Simulation summary

| Compound | Space group | Case | Method | Maximum first-shell Nb–neighbour separation r<sub>max</sub> [Å] | Average strain perpendicular to the loading direction [%] |
|---|---|---|---|---|---|
| ZrNbRu2Si2 | Pm | -2% uniaxial strain along [100] | GGA-PBE | 3.407 | 0.729 |